DFT results

Calculations on a (100)-oriented surface of BaRh2GaAs (I4mm, #107) (6.3 Å film) with LDA yield a work function of 3.52 eV.